Simulation summary

optB88-vdW run on HfSc2Mn3Ge3 (Amm2, #38) finished: computed energy band gap = 0.00 eV
vdW-DF3-opt2 run on Nb2V3Al (R-3m, #166) finished: computed energy band gap = 0.00 eV
vdW-DF run on LaSc2InN4 (I4/mmm, #139), at the lattice parameters of YSc2InN4 finished: computed energy band gap = 0.00 eV
r²SCAN run on HfNi2Ga (Immm, #71) finished: computed energy band gap = 0.00 eV
r2SCAN+SOC run on Pt5Se6Te4 (P3m1) finished: computed energy band gap = 0.00 eV
GGA-PBEsol run on Ca2ZrFeO6 (Fm-3m, #225), at the lattice parameters of Ba2ZrFeO6 finished: computed energy band gap = 0.00 eV
r²SCAN run on In3Se2S2 (C2/m, #12) finished: computed energy band gap = 0.00 eV
PBE0 run on Li2CaCl2Br2 (Cmmm, #65) finished: computed energy band gap = 6.71 eV